Simulation summary

orthorhombic FeNi₄Ir [Cmmm, no. 65] | DFT (r2SCAN) | interband ε2 (0.5 eV) 93 | interband ε2 (0.75 eV) 86 | interband ε2 (1 eV) 64 | interband ε2 (1.25 eV) 48 | interband ε2 (1.5 eV) 37 | interband ε2 (2 eV) 28
monoclinic LiMgCl₃ [C2/m, no. 12] | r2SCAN shifted to the HSE06 gap | refractive index at long wavelengths 1.70 | electronic permittivity 2.88 | refractive index at 589 nm 1.72 | birefringence at long wavelengths 0.005 | birefringence at 589 nm 0.006 | Abbe number 51
tetragonal Mg₃Au₁₂In [P4/mmm, no. 123] | DFT (r2SCAN) | interband ε2 (3 eV) 8.1 | interband ε2 (5 eV) 4.5
FrPd2F5 [Imma] | r2SCAN shifted to the HSE06 gap | calculated onset above band gap 0.13 eV | onset of direct absorption at 10 per μm 3.77 eV | direct absorption at 589 nm 0.00 per μm | efficiency of an ideal solar cell 0.5 μm thick by direct absorption 6.5 %
monoclinic Mg₃Ag₄Sn₂ [C2/m, no. 12] | DFT (r2SCAN) | reflectance (450 nm) 67 % | reflectance (550 nm) 63 % | reflectance (633 nm) 62 % | reflectance (650 nm) 62 %
orthorhombic Nb₄VB₆ [Cmmm, no. 65] | DFT (r2SCAN) | plasma frequency 4.46 eV | rms Fermi velocity 5.02 ×10⁵ m/s | resistivity times mean free path 13.2 ×10⁻¹⁶ Ω m² | lowest plasma frequency 4.04 eV | highest plasma frequency 4.83 eV | resistivity times mean free path along best axis 10.9 ×10⁻¹⁶ Ω m²
hexagonal Sc₂Zn₃Al [P6₃/mmc, no. 194] | DFT (r2SCAN) | mean Bader basin volume (Sc) 12.5 Å³ | mean Bader basin volume (Zn) 20.0 Å³ | mean Bader basin volume (Al) 15.9 Å³
tetragonal DyMn₂Si₂ [I4/mmm, no. 139] | DFT (r2SCAN) | field gradient Vzz (Mn) 0.72 ×10²¹ V/m² | field gradient's asymmetry (Mn) 0.00 | quadrupole coupling size (Mn) 5.71 MHz | highest NQR line (Mn) 1.71 MHz | field gradient Vzz (Si) 1.86 ×10²¹ V/m² | field gradient's asymmetry (Si) 0.00